Relaxed structures from a DFT study of interstitial H near the interface of SiO2 on Si0.5Ge0.5(001) strained to Si

They can include metastable forms and reference structures, such as a clean host or a free molecule. Learned potentials proposed many of the starting structures, and made any amorphous part.

A periodic cell (Ge88H13O138Si178, net moment 1 μB), relaxed in HSE06:
417
Lattice="10.8886 10.8886 0 -10.8886 10.8886 0 0.5626 0.159 30.5215" pbc="T T T"
O -8.026 8.151 0.15
O 2.867 8.165 0.143
O -2.519 2.663 0.276
O -2.519 13.564 0.274
Si -2.984 7.238 0.461
Si 1.698 7.084 0.579
Si -6.939 9.288 0.644
Si 3.939 9.321 0.633
Si -6.496 15.041 0.616
Si 4.429 15.057 0.624
Si 1.697 17.963 0.605
Si -9.56 12.09 0.7
Si 1.363 12.145 0.729
Si -1.701 9.2 0.76
Si -3.606 12.434 0.782
Si 7.284 12.419 0.775
Si -3.383 18.226 0.782
Si -1.745 19.986 0.753
Si -1.464 3.79 0.859
Si -1.445 14.672 0.855
Si 2.812 5.407 1.869
Ge 5.621 8.223 1.948
Si 2.817 16.285 1.88
Si -2.619 5.491 2.032
Ge -5.307 8.191 2.021
Ge 0.148 8.244 1.96
Si -8.073 10.853 2.02
Si 2.82 10.868 2.029
Ge -5.19 13.68 2.042
Si -2.577 16.378 2.023
Ge 0.132 19.108 1.976
Ge 0.124 2.629 2.15
Si -2.606 10.847 2.149
Si 8.29 10.814 2.125
Ge 5.71 13.674 2.05
Ge 0.105 13.511 2.181
Ge 4.208 6.768 3.316
Si 1.548 4.073 3.378
Ge -1.176 6.795 3.416
Si -9.405 9.54 3.438
Si 1.5 9.539 3.441
Ge -6.673 12.266 3.365
Ge 4.217 12.277 3.377
Si 1.541 14.961 3.389
Ge -1.176 17.676 3.447
Ge 4.162 17.651 3.365
Si -3.909 4.158 3.49
Si -3.982 9.524 3.479
Si 6.884 9.547 3.482
Si -3.883 15.035 3.472
Ge -1.262 12.166 3.59
Ge 9.628 12.17 3.551
Ge 0.18 5.389 4.829
Si -8.05 8.175 4.791
Si -2.572 8.178 4.808
Si 2.879 8.17 4.761
Si -8.004 13.647 4.795
Si 2.88 13.65 4.805
Ge -5.331 16.321 4.833
Si -2.588 19.079 4.805
Si -2.575 2.771 4.854
Ge 0.152 10.799 4.934
Ge -5.351 10.878 4.858
Ge 5.542 10.896 4.872
Si -2.583 13.655 4.871
Ge 0.179 16.273 4.851
Ge 5.534 16.321 4.86
Ge 0.142 21.702 4.925
Si -1.222 4.074 6.244
Ge -3.915 6.814 6.233
Ge 1.569 6.798 6.215
Si -6.734 9.511 6.221
Si 4.16 9.514 6.219
Ge -9.34 12.262 6.23
Ge 1.548 12.258 6.237
Si -6.697 14.973 6.233
Ge -3.916 17.704 6.231
Ge 1.548 17.686 6.246
Si -1.275 9.483 6.277
Ge -3.93 12.264 6.253
Ge 6.967 12.278 6.252
Si -1.228 14.957 6.257
Si 4.179 14.97 6.255
Si -1.282 20.381 6.271
Si -2.579 5.401 7.624
Ge -5.318 8.21 7.635
Ge 0.147 8.158 7.637
Ge 5.572 8.211 7.634
Si 2.848 10.847 7.638
Si -8.043 10.851 7.636
Si -2.582 16.293 7.628
Ge 0.127 19.056 7.649
Ge 0.152 2.742 7.659
Si 2.874 5.416 7.651
Si -2.596 10.858 7.654
Si 8.293 10.866 7.654
Ge 0.15 13.626 7.665
Ge -5.313 13.655 7.651
Ge 5.579 13.656 7.658
Si 2.866 16.305 7.668
Si 1.546 4.073 9.049
Ge -1.241 6.767 9.037
Si 1.512 9.515 9.039
Ge 4.182 12.246 9.024
Ge -6.71 12.25 9.022
Si -3.905 14.973 9.049
Ge -1.251 17.658 9.046
Si 1.509 20.408 9.039
Ge 4.202 6.812 9.065
Si -3.942 9.54 9.053
Si 6.948 9.543 9.051
Ge -1.259 12.238 9.073
Ge 9.633 12.244 9.071
Si 1.539 14.958 9.059
Si 6.987 14.975 9.052
Ge 4.202 17.701 9.071
Si -2.595 8.166 10.401
Si 8.288 8.17 10.407
Ge -5.332 10.893 10.448
Si 2.879 2.744 10.452
Ge 0.151 5.382 10.453
Si 2.845 8.206 10.46
Ge 0.141 10.835 10.467
Ge 5.558 10.891 10.451
Si -2.594 13.643 10.478
Si 2.881 13.629 10.453
Si 8.297 13.643 10.479
Ge -5.279 16.303 10.464
Ge 0.146 16.272 10.456
Ge 5.613 16.304 10.467
Si 2.843 19.098 10.46
Ge 0.141 21.729 10.469
Si -1.292 9.483 11.81
Si 9.597 9.485 11.811
Si -6.728 9.579 11.848
Si 4.162 9.576 11.85
Si -1.23 4.071 11.876
Si 4.221 4.074 11.856
Ge -3.882 6.807 11.873
Ge 1.54 6.774 11.857
Ge -9.328 12.236 11.854
Ge 1.561 12.233 11.853
Ge -3.977 12.289 11.885
Ge 6.914 12.288 11.886
Si -1.234 14.96 11.877
Si 4.223 14.961 11.856
Ge -3.887 17.696 11.874
Ge 1.539 17.663 11.857
Ge 0.064 8.119 13.211
Ge -5.317 8.243 13.189
Ge 5.57 8.242 13.193
Si -2.661 10.801 13.175
Si 8.228 10.8 13.178
Ge 0.172 13.61 13.248
Ge 0.064 19.008 13.212
Ge 0.172 2.722 13.252
Si -2.544 5.412 13.289
Si 2.918 5.405 13.259
Si -8.023 10.886 13.326
Si 2.866 10.884 13.326
Si -2.547 16.301 13.289
Si 2.918 16.294 13.257
Ge -5.34 13.685 13.374
Ge 5.55 13.683 13.374
Ge -1.28 12.137 14.503
Ge 9.609 12.136 14.505
Si 1.59 4.061 14.639
Ge 4.26 6.852 14.628
Si 1.46 9.446 14.554
Si 1.59 14.948 14.635
Ge 4.261 17.741 14.624
Si 1.46 20.334 14.553
Si -3.981 9.535 14.654
Si 6.909 9.533 14.656
Si -3.873 15.034 14.735
Si 7.017 15.033 14.734
Ge -1.251 6.78 14.761
Ge -6.725 12.285 14.828
Ge 4.164 12.282 14.828
Ge -1.252 17.669 14.761
Si 0.051 10.723 15.862
Si 0.052 21.61 15.863
Si 2.798 8.17 15.972
Si -2.518 13.546 15.955
Si 8.371 13.545 15.956
Si 2.8 19.059 15.971
Ge 0.247 5.377 16.071
Ge -5.069 5.716 16.113
Ge 5.82 5.716 16.116
Si -2.641 8.237 16.073
Si 8.249 8.235 16.078
Ge 0.248 16.265 16.067
Si 3.008 2.994 16.218
Ge -5.268 10.88 16.168
Ge 5.62 10.876 16.17
Si 3.008 13.882 16.216
O 1.083 0.879 16.583
O 1.08 11.768 16.586
Si -0.809 3.606 17.227
Si -0.81 14.497 17.225
Si 4.23 4.602 17.349
Si 4.23 15.49 17.346
Si 1.828 6.573 17.382
Si -6.905 9.603 17.359
Si 3.983 9.599 17.362
Si 9.432 9.749 17.356
Si -1.459 9.752 17.352
Si -3.574 12.055 17.408
Si 7.315 12.052 17.408
Si 1.828 17.461 17.379
Si 0.801 2.003 17.714
O 2.29 2.658 17.708
Si 0.8 12.895 17.716
O 2.289 13.549 17.706
Ge -3.947 7.182 17.775
Ge 6.943 7.178 17.782
O 3.069 5.636 17.898
O -2.472 10.935 17.895
O 8.418 10.933 17.897
O 3.069 16.523 17.895
H -7.816 10.563 18.039
H 3.073 10.559 18.042
H -1.239 4.01 18.577
O -5.87 14.858 18.623
H -1.241 14.906 18.573
O 5.018 14.855 18.619
O 1.104 7.202 18.694
O -0.897 8.948 18.666
O -4.079 12.903 18.706
O 6.81 12.901 18.705
O 1.1 18.085 18.692
O -0.897 19.835 18.672
Si 5.337 8.549 18.898
Si -5.549 8.557 18.894
O 0.328 1.225 19.048
O 0.33 12.12 19.053
O -3.341 4.475 19.407
Si -0.252 7.666 19.426
Si -4.565 14.291 19.377
Si 6.325 14.291 19.371
O -3.341 15.362 19.418
Si -0.249 18.554 19.432
O -1.289 6.411 19.459
O -1.29 17.301 19.476
Si -2.867 6.021 19.646
O -4.949 9.849 19.73
O 5.936 9.843 19.732
Si -2.869 16.909 19.66
O -6.123 7.535 20.047
O 4.764 7.527 20.052
Si 0.05 1.243 20.633
Si 0.051 12.137 20.638
O 0.161 8.149 20.911
O -5.039 13.995 20.875
O 5.856 13.996 20.871
O 0.177 19.037 20.913
O -1.536 12.084 21.006
O 9.352 12.067 21.002
O 0.684 2.608 21.18
O -3.128 6.317 21.233
Si -5.235 10.412 21.225
Si 5.656 10.403 21.23
O -10.165 10.783 21.24
O 0.713 10.782 21.243
O 0.694 13.498 21.187
O -3.133 17.201 21.247
O -6.23 11.677 21.287
O 4.673 11.677 21.293
O -7.62 13.854 21.531
O 3.279 13.853 21.535
Si -6.302 7.677 21.654
Si 4.581 7.671 21.658
Si -6.161 13.229 21.739
Si 4.739 13.23 21.741
O -3.834 10.904 21.831
O 7.064 10.873 21.834
O 1.608 4.967 21.91
Si 0.051 9.442 21.871
O 1.62 15.859 21.915
Si 0.071 20.33 21.874
O 3.06 7.265 22.013
O 3.065 18.164 22.008
Si 1.793 3.349 22.076
O -5.934 9.206 22.058
O 4.945 9.201 22.06
O -1.527 9.719 22.118
O 9.382 9.711 22.131
Si -2.281 11.148 22.111
Si 8.615 11.132 22.112
Si 1.805 14.241 22.08
O -5.333 6.69 22.475
O 5.547 6.687 22.486
Si -3.842 6.116 22.676
Si -3.85 17.001 22.69
Si 2.343 6.072 22.832
Si 2.356 16.969 22.831
O -3.88 4.561 23.143
O -3.894 15.448 23.159
O 0.78 9.156 23.271
O -5.652 13.407 23.265
O 5.253 13.409 23.265
O 0.815 20.05 23.269
O 8.748 11.836 23.549
O 1.525 2.832 23.578
O 3.477 5.243 23.632
O -2.141 11.843 23.552
O 1.538 13.725 23.583
O 3.504 16.149 23.619
O 1.345 6.693 23.928
O -3.132 6.97 23.854
O 1.363 17.586 23.936
O -3.142 17.854 23.87
Si -4.673 14.383 24.109
Si 6.237 14.388 24.102
H 1.954 3.257 24.325
H 1.971 14.148 24.328
Si 0.682 8.065 24.452
Si 0.695 18.961 24.45
O -0.84 7.745 24.799
O -0.839 18.657 24.761
O 7.247 13.456 24.946
Si -2.766 12.106 25.007
Si 8.117 12.095 25.002
O -3.663 13.45 24.951
Si 3.925 5.112 25.165
Si -2.284 7.213 25.208
O -5.557 15.222 25.173
O 5.358 15.232 25.164
Si 3.959 16.022 25.151
Si -2.273 18.125 25.206
O 7.202 10.817 25.44
O -3.652 10.815 25.461
O 2.74 4.231 25.841
O 4.074 6.569 25.827
O 1.411 8.635 25.754
O 2.769 15.148 25.824
O 4.117 17.475 25.816
O 1.399 19.518 25.772
O -2.169 5.798 26.003
O 9.362 12.312 26.008
O -1.519 12.362 26.002
O -2.124 16.73 26.026
O -2.921 8.357 26.17
O 7.983 8.385 26.165
O 5.466 8.823 26.213
O -5.425 8.855 26.233
Si -3.972 9.559 26.44
Si 6.901 9.562 26.426
H -8.033 10.601 26.394
H 2.876 10.608 26.35
O 0.819 13.594 26.647
O 0.792 2.675 26.692
Si -6.299 7.667 26.922
Si 4.57 7.658 26.915
Si -8.716 9.426 26.944
Si 2.182 9.446 26.915
Si -0.706 2.214 27.143
Si 2.083 3.532 27.142
Si -0.678 13.153 27.12
Si 2.083 14.478 27.12
O -1.528 3.579 27.472
Si -1.858 5.172 27.465
O 3.277 8.405 27.543
O -1.473 14.527 27.47
Si -1.874 16.1 27.493
O -7.61 8.382 27.552
O -7.683 13.462 27.791
O 3.2 13.555 27.825
O -3.932 10.161 27.95
O 6.924 10.173 27.933
O -5.529 15.028 27.923
O 5.417 15.054 27.923
O -0.555 5.966 28.041
O -5.42 6.842 28.016
O 5.433 6.827 28.015
O 1.114 9.967 28.016
O 1.651 15.657 28.119
O 1.11 20.811 28.063
O 1.722 4.677 28.207
O -0.662 16.938 28.197
O -0.479 12.113 28.348
O -5.447 12.334 28.301
O 5.426 12.358 28.265
O -3.242 16.261 28.331
O -3.181 5.411 28.367
O 10.37 12.044 28.363
Si -6.264 13.706 28.52
Si 4.647 13.748 28.512
Si -4.775 5.474 28.605
Si -4.827 16.337 28.593
Si 0.202 10.814 29.046
Si -4.683 11.102 29.03
Si 6.182 11.127 29.007
Si 0.632 5.511 29.055
Si 11.035 10.738 29.072
Si 0.606 16.426 29.073
O 9.925 9.727 29.695
O -0.914 9.846 29.711
O 1.454 6.708 29.768
O 5.112 10.233 29.834
O 1.43 17.606 29.802
O -5.743 10.193 29.852
H -3.112 18.138 29.876
H -3.549 7.572 30.038
O -3.6 11.778 30.008
O 7.267 11.798 29.988
O -0.038 4.527 30.131
H -1.338 6.885 30.083
O -6.472 14.05 30.091
O 4.469 14.071 30.088
O 0.018 15.378 30.139
H 2.497 2.228 30.215
O -5.103 16.27 30.196
O 5.818 16.291 30.205
O 1.081 11.272 30.312
H 2.554 13.254 30.338
O -9.929 11.197 30.386

A periodic cell (Ge88H13O138Si178, charge -1), relaxed in HSE06:
417
Lattice="10.8886 10.8886 0 -10.8886 10.8886 0 0.5626 0.159 30.5215" pbc="T T T"
O 2.87 8.161 0.15
O -8.026 8.159 0.16
O -2.498 2.636 0.275
O -2.523 13.564 0.28
Si -2.992 7.219 0.498
Si 1.695 7.084 0.591
Si 3.935 9.32 0.641
Si -6.494 15.047 0.633
Si 4.432 15.057 0.637
Si 1.713 17.965 0.612
Si -6.897 9.267 0.685
Si -9.545 12.076 0.716
Si 1.363 12.147 0.743
Si -1.723 9.19 0.768
Si -3.606 12.428 0.79
Si 7.29 12.414 0.781
Si -3.38 18.226 0.794
Si -1.738 19.983 0.766
Si -1.436 3.765 0.855
Si -1.446 14.668 0.862
Ge -5.159 8.068 1.825
Si 2.81 5.41 1.883
Si 2.833 16.296 1.895
Si -2.596 5.451 2.005
Ge 0.138 8.245 1.958
Ge 5.622 8.223 1.956
Si -8.061 10.835 2.015
Si 2.818 10.865 2.041
Si -2.577 16.375 2.032
Ge 0.142 19.106 1.984
Si 8.293 10.811 2.135
Ge -5.194 13.674 2.05
Ge 5.725 13.677 2.059
Ge 0.138 2.614 2.155
Si -2.626 10.838 2.162
Ge 0.096 13.505 2.195
Ge -6.667 6.821 3.304
Ge 4.206 6.769 3.326
Si 1.544 4.071 3.387
Ge -1.192 6.788 3.4
Si -9.394 9.541 3.446
Si -4.056 9.485 3.421
Si 1.493 9.531 3.443
Ge -6.681 12.258 3.371
Ge 4.223 12.279 3.377
Si 1.546 14.962 3.385
Si -3.885 4.157 3.496
Si 6.886 9.545 3.491
Si -3.885 15.03 3.477
Ge -1.172 17.675 3.451
Ge -1.28 12.162 3.593
Ge 9.634 12.166 3.559
Ge 0.172 5.398 4.824
Si -8.023 8.162 4.768
Si -2.601 8.189 4.769
Si 2.876 8.172 4.768
Ge -5.34 10.863 4.843
Si -8.003 13.647 4.797
Si 2.881 13.651 4.804
Ge -5.331 16.319 4.838
Ge 5.53 16.337 4.827
Si -2.584 19.076 4.811
Si -2.574 2.763 4.862
Ge 0.144 10.798 4.931
Ge 5.542 10.896 4.876
Si -2.584 13.655 4.88
Ge 0.186 16.271 4.854
Ge 0.145 21.695 4.928
Si -1.22 4.075 6.244
Ge -3.915 6.813 6.213
Ge 1.565 6.794 6.217
Si -6.735 9.515 6.211
Si 4.16 9.514 6.223
Ge -9.34 12.261 6.232
Ge -3.94 12.256 6.247
Ge 1.546 12.256 6.231
Si -6.699 14.972 6.237
Si 4.188 14.982 6.238
Ge -3.914 17.702 6.235
Ge 1.564 17.692 6.232
Si -1.293 9.473 6.257
Ge 6.97 12.273 6.259
Si -1.226 14.96 6.259
Si -1.279 20.379 6.277
Si -2.583 5.405 7.616
Ge -5.316 8.209 7.621
Ge 0.138 8.161 7.627
Ge 5.573 8.211 7.636
Si -8.042 10.847 7.633
Si 2.845 10.848 7.638
Si -2.598 10.854 7.645
Ge -5.31 13.652 7.65
Ge 5.579 13.661 7.649
Si -2.581 16.293 7.632
Ge 0.137 19.05 7.643
Ge 0.153 2.744 7.658
Si 2.872 5.416 7.653
Si 8.293 10.86 7.66
Ge 0.151 13.624 7.663
Si 2.869 16.305 7.66
Ge -1.243 6.767 9.031
Si -3.943 9.537 9.046
Si 1.506 9.514 9.033
Ge -6.711 12.249 9.02
Ge 4.182 12.251 9.018
Si -3.906 14.971 9.05
Si 6.987 14.977 9.046
Ge -1.247 17.66 9.045
Si 1.51 20.407 9.037
Si 1.545 4.072 9.051
Ge 4.201 6.811 9.066
Si 6.948 9.54 9.056
Ge -1.261 12.235 9.066
Ge 9.634 12.245 9.071
Si 1.543 14.959 9.053
Ge 4.205 17.703 9.063
Ge 0.149 5.384 10.45
Si -2.596 8.166 10.397
Si 8.29 8.168 10.409
Ge -5.332 10.891 10.444
Ge 5.555 10.893 10.448
Si 2.88 2.742 10.452
Si 2.842 8.207 10.457
Ge 0.139 10.835 10.464
Si -2.593 13.64 10.476
Si 2.881 13.63 10.451
Si 8.296 13.645 10.476
Ge -5.278 16.303 10.464
Ge 0.148 16.271 10.453
Ge 5.612 16.305 10.461
Si 2.845 19.096 10.456
Ge 0.141 21.728 10.467
Si -1.293 9.482 11.807
Si 9.598 9.486 11.811
Si -6.727 9.579 11.846
Si 4.16 9.578 11.847
Ge 1.56 12.232 11.849
Si -1.231 4.072 11.874
Si 4.221 4.074 11.856
Ge -3.882 6.807 11.87
Ge 1.539 6.773 11.855
Ge -9.328 12.235 11.853
Ge -3.977 12.286 11.882
Ge 6.913 12.288 11.884
Si -1.233 14.958 11.874
Si 4.223 14.963 11.854
Ge -3.886 17.694 11.875
Ge 1.54 17.662 11.854
Ge 0.172 2.723 13.249
Ge 0.063 8.12 13.21
Ge -5.317 8.243 13.187
Ge 5.569 8.243 13.19
Si -2.661 10.8 13.175
Si 8.227 10.801 13.178
Ge 0.173 13.61 13.246
Ge 0.065 19.008 13.21
Si -2.545 5.413 13.287
Si 2.917 5.405 13.258
Si -8.023 10.886 13.325
Si 2.865 10.885 13.324
Si -2.546 16.3 13.288
Si 2.918 16.294 13.256
Ge -5.339 13.683 13.372
Ge 5.549 13.684 13.373
Ge -1.278 12.137 14.502
Ge 9.61 12.137 14.504
Si 1.59 4.061 14.638
Ge 4.26 6.853 14.626
Si 1.459 9.447 14.554
Si 1.591 14.948 14.634
Ge 4.261 17.742 14.624
Si 1.461 20.334 14.553
Si -3.981 9.534 14.653
Si 6.907 9.533 14.656
Si -3.873 15.033 14.733
Si 7.017 15.033 14.733
Ge -1.252 6.781 14.76
Ge -6.725 12.284 14.827
Ge 4.163 12.283 14.827
Ge -1.252 17.67 14.759
Si 0.05 10.723 15.863
Si 0.051 21.61 15.862
Si 2.798 8.17 15.971
Si -2.518 13.545 15.953
Si 8.37 13.545 15.955
Si 2.8 19.059 15.972
Ge 0.247 5.377 16.07
Ge -5.07 5.716 16.113
Ge 5.819 5.716 16.115
Si -2.643 8.236 16.074
Si 8.248 8.234 16.078
Ge 0.248 16.265 16.066
Si 3.008 2.994 16.218
Ge -5.268 10.879 16.168
Ge 5.619 10.878 16.17
Si 3.007 13.882 16.216
O 1.082 0.877 16.587
O 1.078 11.764 16.596
Si -0.81 3.607 17.226
Si -0.811 14.499 17.223
Si 4.23 4.602 17.348
Si 4.23 15.49 17.345
Si 1.828 6.573 17.381
Si -6.905 9.601 17.361
Si 3.983 9.598 17.361
Si 9.43 9.749 17.354
Si -1.461 9.751 17.35
Si -3.573 12.054 17.407
Si 7.315 12.053 17.407
Si 1.828 17.46 17.379
Si 0.8 2.004 17.715
O 2.289 2.658 17.709
Si 0.798 12.897 17.718
O 2.288 13.55 17.707
Ge -3.949 7.181 17.778
Ge 6.942 7.178 17.782
O 3.069 5.636 17.899
O -2.472 10.935 17.897
O 8.417 10.934 17.898
O 3.069 16.524 17.898
H -7.814 10.561 18.044
H 3.074 10.558 18.046
H -1.239 4.01 18.577
O -5.87 14.859 18.624
H -1.244 14.908 18.571
O 5.018 14.856 18.62
O 1.104 7.201 18.695
O -0.897 8.948 18.666
O -4.077 12.904 18.706
O 6.812 12.902 18.706
O 1.1 18.084 18.692
O -0.897 19.835 18.672
Si -5.55 8.554 18.898
Si 5.336 8.551 18.899
O 0.326 1.227 19.05
O 0.327 12.131 19.061
O -3.341 4.477 19.412
Si -0.251 7.667 19.426
Si -4.565 14.291 19.376
Si 6.325 14.293 19.372
O -3.342 15.364 19.422
Si -0.25 18.555 19.431
O -1.288 6.412 19.462
O -1.291 17.302 19.478
Si -2.868 6.024 19.65
O -4.95 9.846 19.735
O 5.932 9.846 19.734
Si -2.87 16.911 19.662
O -6.125 7.534 20.053
O 4.765 7.53 20.056
Si 0.05 1.245 20.635
Si 0.05 12.142 20.645
O 0.163 8.151 20.91
O -5.038 13.99 20.874
O 5.856 13.997 20.872
O 0.178 19.038 20.912
O -1.536 12.088 21.017
O 9.352 12.072 21.006
O 0.687 2.61 21.181
O -3.125 6.32 21.237
Si -5.233 10.409 21.231
Si 5.654 10.407 21.231
O -10.167 10.784 21.241
O 0.713 10.784 21.243
O 0.695 13.499 21.2
O -3.132 17.203 21.25
O -6.229 11.674 21.293
O 4.67 11.68 21.298
O -7.618 13.852 21.531
O 3.28 13.859 21.539
Si -6.3 7.673 21.661
Si 4.582 7.674 21.662
Si -6.159 13.227 21.742
Si 4.74 13.234 21.745
O -3.832 10.902 21.834
O 7.063 10.879 21.832
O 1.615 4.968 21.907
Si 0.052 9.443 21.871
O 1.617 15.859 21.93
Si 0.069 20.33 21.873
O 3.061 7.269 22.016
O 3.068 18.159 22.019
Si 1.797 3.351 22.078
O -5.932 9.202 22.065
O 4.946 9.205 22.063
O -1.526 9.719 22.119
O 9.378 9.71 22.124
Si -2.28 11.148 22.119
Si 8.614 11.134 22.113
Si 1.808 14.241 22.092
O -5.331 6.685 22.48
O 5.55 6.692 22.49
Si -3.837 6.117 22.683
Si -3.848 17.003 22.694
Si 2.343 6.075 22.834
Si 2.356 16.968 22.846
O -3.872 4.56 23.145
O -3.894 15.448 23.157
O 0.784 9.158 23.269
O -5.651 13.409 23.267
O 5.256 13.415 23.268
O 0.811 20.051 23.269
O 1.527 2.835 23.578
O 3.479 5.252 23.634
O -2.143 11.838 23.561
O 8.748 11.829 23.553
O 1.549 13.719 23.593
O 3.499 16.143 23.634
O 1.334 6.692 23.921
O -3.131 6.973 23.86
O 1.362 17.592 23.946
O -3.137 17.852 23.875
Si -4.672 14.385 24.111
Si 6.243 14.39 24.105
H 1.956 3.253 24.329
H 1.983 14.137 24.34
Si 0.681 8.068 24.452
Si 0.694 18.969 24.458
O -0.844 7.763 24.799
O -0.84 18.663 24.768
O 7.25 13.453 24.945
Si -2.771 12.103 25.017
Si 8.119 12.09 25.008
O -3.662 13.451 24.951
Si 3.924 5.111 25.17
Si -2.284 7.221 25.218
O -5.554 15.227 25.172
O 5.367 15.239 25.166
Si 3.96 16.014 25.166
Si -2.272 18.126 25.215
O 7.199 10.815 25.441
O -3.661 10.815 25.465
O 1.422 8.63 25.748
O 2.742 4.215 25.828
O 4.069 6.565 25.838
O 2.782 15.123 25.837
O 4.104 17.47 25.825
O 1.4 19.535 25.773
O -2.156 5.806 26.006
O 9.364 12.303 26.01
O -1.525 12.362 26.009
O -2.12 16.732 26.033
O -2.926 8.364 26.175
O 7.978 8.385 26.168
O -5.431 8.849 26.231
O 5.462 8.82 26.213
Si 6.894 9.562 26.432
H -8.031 10.607 26.412
H 2.871 10.609 26.352
Si -3.983 9.562 26.452
O 0.811 13.596 26.649
O 0.798 2.661 26.685
Si -6.304 7.665 26.929
Si 4.566 7.658 26.924
Si 2.177 9.447 26.918
Si -8.717 9.431 26.957
Si -0.7 2.209 27.145
Si 2.073 3.542 27.14
Si -0.683 13.153 27.13
Si 2.078 14.47 27.135
O -1.515 3.579 27.457
Si -1.863 5.168 27.469
O 3.275 8.408 27.548
O -1.479 14.528 27.475
Si -1.875 16.102 27.504
O -7.616 8.38 27.555
O -7.694 13.485 27.808
O 6.916 10.174 27.935
O 3.176 13.537 27.855
O -5.535 15.037 27.93
O 5.367 15.057 27.922
O -5.425 6.839 28.016
O 5.431 6.832 28.024
O 1.097 9.964 28.004
O -3.955 10.17 27.955
O -0.59 5.976 28.079
O 1.646 15.66 28.119
O 1.104 20.811 28.07
O 1.691 4.714 28.16
O -0.662 16.938 28.206
O -3.211 5.36 28.335
O -5.458 12.345 28.306
O 5.419 12.357 28.269
O -3.246 16.268 28.334
O 10.37 12.04 28.364
O -0.482 12.113 28.354
Si -6.272 13.716 28.534
Si 4.63 13.741 28.53
Si -4.83 16.342 28.605
Si 6.095 16.352 28.605
Si -4.704 11.107 29.046
Si 6.176 11.127 29.016
Si 0.615 5.514 29.07
Si 11.034 10.739 29.085
Si 0.204 10.813 29.052
Si 0.607 16.427 29.085
O 9.923 9.727 29.704
O -0.906 9.853 29.725
O 1.481 6.686 29.773
H -3.26 7.441 29.795
O 5.107 10.23 29.838
O 1.435 17.605 29.809
O -5.767 10.215 29.867
H -3.111 18.14 29.888
O -3.606 11.79 30.007
O 7.264 11.794 29.993
O 0.003 4.459 30.112
O -6.477 14.065 30.102
O 4.479 14.057 30.106
O 0.017 15.374 30.143
H 2.504 2.217 30.229
O 5.787 5.387 30.206
O 5.813 16.282 30.202
O 1.118 11.282 30.285
H -1.117 6.884 30.363
O -9.932 11.199 30.395
H 2.558 13.283 30.384
